DFT results

When a single Au adatom on the W(211) surface is calculated with transition-state theory on RPBE with PBEsol's prefactor (remark: the same calculation in r2SCAN+rVV10 missed its lab check on barriers), the hopping rate per path in the second easiest direction at 25 °C is 3.9e+07 s⁻¹, the hopping rate per path in the second easiest direction at 100 °C is 2.8e+08 s⁻¹, the hopping rate per path in the second easiest direction at 250 °C is 2.7e+09 s⁻¹ and the hopping rate per path in the second easiest direction at 400 °C is 9.5e+09 s⁻¹. We ran transition-state theory on rev-vdW-DF2 with r²SCAN+rVV10's prefactor on a V monomer on bare AlN(10-10) (remark: the same calculation in r2SCAN+rVV10 missed its lab check on barriers; assumes that the spin changes freely along the path) and found that its hopping rate per path in the second easiest direction at 25 °C is 6.5e-23 s⁻¹, its hopping rate per path in the second easiest direction at 100 °C is 8.6e-16 s⁻¹, its hopping rate per path in the second easiest direction at 250 °C is 1.1e-07 s⁻¹ and its hopping rate per path in the second easiest direction at 400 °C is 0.0036 s⁻¹. When a Zr monomer on bare GaN(10-10) is calculated with transition-state theory on HSE06//r²SCAN+rVV10 with r²SCAN+rVV10's prefactor (remark: the same calculation in r2SCAN+rVV10 missed its lab check on barriers; the adatom is metastable, as it's lower once it enters or rearranges the surface; assumes that the spin changes freely along the path), the hopping rate per path in the second easiest direction at 25 °C is 3.9e-48 s⁻¹, the hopping rate per path in the second easiest direction at 100 °C is 5.6e-36 s⁻¹, the hopping rate per path in the second easiest direction at 250 °C is 4.1e-22 s⁻¹ and the hopping rate per path in the second easiest direction at 400 °C is 2e-14 s⁻¹. We ran transition-state theory on r²SCAN+rVV10 on a single Ge adatom on bare InAs(110) (remark: this method missed its lab check on barriers) and found that its hopping rate per path in the second easiest direction at 25 °C is 0.018 s⁻¹, its hopping rate per path in the second easiest direction at 100 °C is 15 s⁻¹, its hopping rate per path in the second easiest direction at 250 °C is 34000 s⁻¹ and its hopping rate per path in the second easiest direction at 400 °C is 2.4e+06 s⁻¹. We ran transition-state theory on PBEsol on a single Ni adatom on the Rh(110) surface (remark: the same calculation in r2SCAN+rVV10 missed its lab check on barriers) and found that its hopping rate per path in the second easiest direction at 25 °C is 6.7e-13 s⁻¹, its hopping rate per path in the second easiest direction at 100 °C is 5.7e-08 s⁻¹, its hopping rate per path in the second easiest direction at 250 °C is 0.024 s⁻¹ and its hopping rate per path in the second easiest direction at 400 °C is 31 s⁻¹. We ran transition-state theory on RPBE with r²SCAN+rVV10's prefactor on a single Bi adatom on the Cu(110) surface (remark: the same calculation in r2SCAN+rVV10 missed its lab check on barriers) and found that its hopping rate per path in the second easiest direction at 25 °C is 2.7e-08 s⁻¹, its hopping rate per path in the second easiest direction at 100 °C is 0.00025 s⁻¹, its hopping rate per path in the second easiest direction at 250 °C is 8.5 s⁻¹ and its hopping rate per path in the second easiest direction at 400 °C is 2700 s⁻¹. When a single Mn adatom on the Mo(211) surface is calculated with transition-state theory on r²SCAN+rVV10 (remark: this method missed its lab check on barriers; the slab's magnetism may be an artefact), the hopping rate per path in the second easiest direction at 25 °C is 2.2e-12 s⁻¹, the hopping rate per path in the second easiest direction at 100 °C is 1.7e-07 s⁻¹, the hopping rate per path in the second easiest direction at 250 °C is 0.062 s⁻¹ and the hopping rate per path in the second easiest direction at 400 °C is 75 s⁻¹. We ran transition-state theory on r²SCAN+rVV10 on one Au adatom on hydroxyl-covered α-Al2O3(0001) with a bridging OH coverage of 15.3 per nm² (remark: this method missed its lab check on barriers) and found that its hopping rate per path in the second easiest direction at 25 °C is 32 s⁻¹, its hopping rate per path in the second easiest direction at 100 °C is 5000 s⁻¹, its hopping rate per path in the second easiest direction at 250 °C is 1.5e+06 s⁻¹ and its hopping rate per path in the second easiest direction at 400 °C is 3.7e+07 s⁻¹.